First-principles data

Sc$_2$Ti$_2$O$_7$ (space group C2/m), +1.5% equibiaxial strain in (010) by r2SCAN meta-GGA → lattice parameter a 6.469 Å, unit cell dimension b 8.760 Å, lattice parameter c 5.259 Å, mass per unit volume 3.371 g/cm³, mean nearest-neighbor separation 1.882 Å, shortest Sc nearest-neighbour distance 2.061 Å
spinel ZnCr$_2$Se$_4$, -1.6% strain applied along the [111] axis by DFT (PBE) → lattice parameter a 10.56 Å, mass per unit volume 5.471 g/cm³, mean nearest-neighbor separation 2.492 Å, shortest Cr nearest-neighbour distance 2.534 Å, maximum first-shell Cr–neighbour separation r$_{max}$ 2.539 Å, mean ε$_{trans}$ 0.431 %; vs expt.: unstrained ZnCr2Se4 (cubic, Fd-3m): a = 10.443 Å; unstrained ZnCr2Se4 (spinel, Fd-3m): density 5.55 g/cm³ (X-ray)
Ag2Cu7Sn2Sb (space group P3m1) by DFT (PBE) → lattice parameter a 4.485 Å, lattice parameter c 10.98 Å, mass per unit volume 8.853 g/cm³, mean nearest-neighbor separation 2.674 Å
ordered In$_{0.5}$Ga$_{0.5}$Se$_{0.5}$Te$_{0.5}$ (space group P$\bar{6}$m2) by PBE+D3(BJ) → lattice parameter a 4.047 Å, lattice parameter c 16.68 Å, mass per unit volume 5.490 g/cm³, mean nearest-neighbor separation 2.646 Å, shortest Se nearest-neighbour distance 2.561 Å, maximum first-shell Se–neighbour separation r$_{max}$ 2.561 Å